Simulation summary

DFT-r2SCAN predicts that orthorhombic WRuSi in #62 has a magnetic moment per atom of 0.0 μB/atom.

r2SCAN+DMFT at 600 K with a fixed double counting, paramagnetic predicts that trigonal Li3Pd2Ga4 in #164 has a paramagnetic DMFT band gap of 0.0 eV, a m*/m_DFT from DMFT of 1.01, a γ_DMFT per f.u. of 5.2 mJ/(mol K²), a maximum DMFT instantaneous local moment √⟨m_z²⟩ of 0.72 Bohr magnetons and a max. long-lived local moment m_z (DMFT, PM phase) of 0.02 Bohr magnetons.